perovskite calcium metastannate (100)
functional: r2SCAN
surface energy per unit area: 1.5 J m⁻²

Fe6GeSi (P4/mmm), (100) surface
functional: r2SCAN
surface energy per unit area: 1.8 J m⁻²

Ti3Nb2Mo (010) (P21/m, #11)
functional: r2SCAN
surface energy per unit area: 2.2 J m⁻²

Zr5Ga3 (301) (I4/mcm, #140)
functional: r2SCAN
surface energy per unit area: 1.9 J m⁻²

Y4Se3S2 (31-2) (C2/m, #12)
functional: r2SCAN
surface energy per unit area: 0.5 J m⁻²

YAlN2 (Pna21), (320) surface
functional: r2SCAN
surface energy per unit area: 1.6 J m⁻²

ZrTa2C3 (103) (Immm, #71)
functional: r2SCAN
surface energy per unit area: 1.7 J m⁻²

B2 nickel monosilicide (100), NM calculation
functional: r2SCAN
surface energy per unit area: 0.4 J m⁻²

Ca5Ga2As6 (110) (Pbam, #55)
functional: r2SCAN
remark: may be polar
surface energy per unit area: 0.8 J m⁻²

GaHf3N2 (P63/mmc), (10-10) surface
functional: r2SCAN+rVV10
surface energy per unit area: 2.0 J m⁻²

HeCa3Al2O6 (I4/mmm), (102) surface
functional: r2SCAN
surface energy per unit area: 1.1 J m⁻²

Co3Ni8 (010) (C2/m, #12)
functional: r2SCAN
surface energy per unit area: 2.5 J m⁻²

cesium ruthenate(VI) (Pnma, #62), (210) surface plane
functional: r2SCAN+rVV10
surface energy per unit area: 0.3 J m⁻²

MgSnAsP (I212121), (110) surface
functional: r2SCAN+rVV10
surface energy per unit area: 0.8 J m⁻²

LiNb2O5 (100) (Cmmm, #65)
functional: r2SCAN
surface energy per unit area: 0.7 J m⁻²

Bi11NiF36 (11-1) (C2, #5)
functional: PBEsol
remark: perhaps lowered by a distortion
surface energy per unit area: 0.4 J m⁻²

TlCu2Te3 (Cc), (11-1) surface
functional: r2SCAN+rVV10
surface energy per unit area: 0.5 J m⁻²

Y2Sc2O (110) (P4/mmm, #123)
functional: r2SCAN
surface energy per unit area: 1.2 J m⁻²

LaNiRhGa2 (P4/nmm), (113) surface, no spin
functional: r2SCAN
surface energy per unit area: 1.4 J m⁻²

BaScCl5 (C2/c), (131) surface
functional: r2SCAN
surface energy per unit area: 0.1 J m⁻²

Al16Ti7TaO40 (011) (Fmm2, #42)
functional: r2SCAN
surface energy per unit area: 1.0 J m⁻²

HfOsAs (F-43m), (110) surface
functional: r2SCAN
surface energy per unit area: 1.4 J m⁻²

FeCoSi2 (011) (P21, #4)
functional: r2SCAN
surface energy per unit area: 2.2 J m⁻²

YScO2 (01-12) (R-3m, #166)
functional: r2SCAN+rVV10
surface energy per unit area: 1.1 J m⁻²

CaPb7Zr4Ti4O24 (100) (Fmm2, #42)
functional: r2SCAN
surface energy per unit area: 1.1 J m⁻²

In4SnSe8 (11-23) (R3m, #160)
functional: r2SCAN+rVV10
surface energy per unit area: 0.4 J m⁻²

CaMg8Hg3Se12 (P1), (100) surface
functional: r2SCAN
remark: may be polar
surface energy per unit area: 0.6 J m⁻²

ordered ZnSnAs0.5P1.5 (001) (C2, #5)
functional: r2SCAN
surface energy per unit area: 0.8 J m⁻²

Ca4Bi2O9 (10-14) (P-3c1, #165)
functional: r2SCAN
surface energy per unit area: 1.0 J m⁻²

La3B2N4 (101) (Immm, #71)
functional: r2SCAN
surface energy per unit area: 1.3 J m⁻²

HfW15B16 (331) (C2, #5)
functional: r2SCAN
surface energy per unit area: 2.6 J m⁻²

ordered Hf0.5Ti1.5N (102) (Amm2, #38)
functional: r2SCAN+rVV10
surface energy per unit area: 2.6 J m⁻²